non-crystalline Ga-Zn oxide of metal composition Ga:Zn = 1:5, Zn atom (bonded to 4 O; 3.96 Å from the defect) at an O vacancy with one H 2.5 Å away (charge -1; as H on metal; the missing O was bonded to 1 Ga and 3 Zn; the metals nearest to the vacant site are Ga at 1.6 Å, Zn at 1.6 Å, Zn at 1.7 Å, Zn at 2.5 Å and Ga at 3.2 Å) | HSE06 on r2SCAN geometries (remark: such values missed their lab check; a learned potential made the glass; metals trap two of the electrons, and in HSE06 such forms are almost never as stable as charge +1) | quadrupole coupling C_Q of ⁶⁷Zn -14.0 MHz
wurtzite AlN, Mn-for-Al substitution, charge +1, spin 3/2, about Cs symmetry, nucleus: N with 1 Mn at 1.87 Å and 3 Al at 1.93 to 1.95 Å, 1.87 Å from the atom with the most spin, mean of 2 alike | r2SCAN on HSE06 geometries | quadrupole coupling eQVzz/h of ¹⁴N 2.01 MHz | net spin on the atom (in its Voronoi cell) -0.024 electrons